N12 run on LiAgZn2 (space group Fm-3m) finished: mean atomic volume = 15 Å3/atom
r2SCAN run on ZrPtSn (space group F-43m), +1.5% uniaxial strain along [001] finished: computed minimum direct band gap = 1.837 eV
PBEsol+D3 run on Rb3KS2 (space group P-4m2) finished: formation energy from the elements = -1.3 eV/atom
HSE12s run on Ti2TaCu3 (space group Pmmm) (remark: doubtful: it relaxed to a cell whose proportions differ from the given one's by over 8%) finished: mean atomic volume = 15 Å3/atom
PET-OMAD-S (machine-learned potential) run on TiMo2Al9 (space group Fmmm) (remark: without LO-TO splitting) finished: ω_max(Γ) = 393 cm-1
PET-OMAD-S (machine-learned potential) run on Ca7Be (space group P-6m2) finished: frequency of the highest optical mode at Γ in the computed cell = 194.2 cm-1
PET-OMat-S (machine-learned potential) run on SrLaNaSSe2 (space group Cmcm) finished: mean atomic volume = 28 Å3/atom
LDA run on RuPSe (space group P21/c), on the lattice of RuAsSe finished: computed minimum direct band gap = 0.735 eV